Computed values

With DFT-r2SCAN, we obtain for Cu at the Σ11 (113)[1-10] symmetric tilt grain boundary of fcc Rh (area per solute atom of 0.84 nm²) (remark: this method missed its lab check) a segregation energy from a substitutional site in bulk Rh (negative if bound) (most stable site) of -0.13 eV.